DFT results

When the recoil ejection of F from the surface of clean Al(110) + 17.8 F/nm² (kick along the outward normal to the F atom, which has 2 F-Al bonds to the surface and is outermost, 0.90 nm² cell at 0 K) is calculated with r²SCAN molecular dynamics (remark: not checked against measurements), the estimated outward kinetic energy E$_k$ retained by the fluorine atom after ejection by a recoil of 11.46 eV is 2.11 eV.